DFT results

When the reaction Ru(dmbd)(CO)3 → Ru(dmbd)(CO)2* + CO (Ru(dmbd)(CO)3 = tricarbonyl(2,3-dimethylbutadiene)ruthenium) on hydroxylated m-HfO2(-111) (2.3 terminal OH/nm², 2.3 bridging OH/nm²) (1.31 nm² periodic slab, gas held at 10 Pa) is calculated with transition-state theory on HSE06-D3(BJ)//r2SCAN+rVV10 (remark: not checked against measurements; with estimated vibrations), the Arrhenius activation energy for desorption of the gaseous product at 250 °C is 0.59 eV and the log10 of the desorption rate constant of the gaseous product in s⁻¹ at 250 °C is 8.0.